amorphous InGaZnO4 with 6.9 OH per nm², surface Ga atom (bonded to 3 O, and to O of the adsorbate; 1.2 Å below the adsorbate-free surface's top heavy atom) beside intact adsorbed AlMe2(OiPr), coverage 0.86 per nm² by r2SCAN ΔSCF on r2SCAN+rVV10 geometries (remark: its lab check passed, but had no case like this; one small patch, and a learned potential made the glass; the surface is metastable, as it has a lower form; a bond of the surface opens) -> core-level Ga 2p3/2 binding-energy shift (relative to the substrate's own line) 0.62 eV, initial-state part of the Ga 2p3/2 shift (relative to the substrate's own line) 0.25 eV, final-state (screening) part of the Ga 2p3/2 shift (relative to the substrate's own line) 0.37 eV
α-cristobalite SiO2(101) with 4.9 single silanols per nm², band of the O-H stretch of hydrogen-bonded OH bonded to Si (the lower in wavenumber of 2 such; one mode per cell) at the reacting site after the step O-H* + Hf(OMe)4 → O-Hf(OMe)3* + MeOH, 1.6 nm² cell by r2SCAN+rVV10 (remark: such values missed their lab check in r2SCAN+rVV10; the product may have lower forms) -> harmonic wavenumber 3293 cm-1, harmonic wavenumber with D in place of H 2405 cm-1